First-principles data

Q: What does r2SCAN on r2SCAN+rVV10 geometries give for the adsorbed product of the step O-H* + AlCl3 → O-AlCl2* + HCl on amorphous SiO2 with 4.1 OH per nm² (coverage 0.69 per nm²) (remark: one small patch, and a learned potential made the glass; the surface is metastable, as it has a lower form; the product may have lower forms)?
A: The vacuum-level shift upon adsorption (vs. the adsorbate-free surface) is 0.53 eV.